{"compound": "gaseous (CH2SiH3)2", "system": "name: 1,4-disilabutane", "method": "ωB97X-D3(BJ)", "Hirshfeld group charge of each SiH3 [e]": 0.06, "Hirshfeld group charge of each CH2 [e]": -0.06}
{"compound": "gaseous disilazane", "method": "ωB97X-D3(BJ)", "Hirshfeld group charge of each SiH3 [e]": 0.13, "total Hirshfeld charge of the NH moiety [e]": -0.25}
{"compound": "gaseous CH2(SiH3)2", "system": "name: 1,3-disilapropane", "method": "ωB97X-D3(BJ)", "Hirshfeld group charge of each SiH3 [e]": 0.09, "total Hirshfeld charge of the CH2 moiety [e]": -0.17}